Simulation summary

We ran DFT-LDA on Pb2SnBr6 (space group R-3m) and found that its mean electron effective mass is 0.37 m_e.
We ran DFT (PBEsol) on SrY2O4 (space group No. 63) and found that its mean electron effective mass is 0.71 m_e.
When GaAlAsSb (space group No. 156) is calculated with r2SCAN meta-GGA, the mean electron effective mass is 0.16 m_e.
When Ir4SbAs3Se4 (space group No. 146) is calculated with DFT (PBEsol), the mean electron effective mass is 0.65 m_e.